Crystal; Space group; System; Method; Computed highest occupied to lowest unoccupied eigenvalue gap [eV]
Sn2Ge2Si3; Cm; Pb substituting for Si (site 4 of 6), 1 in 18; DFT-LDA; 0.000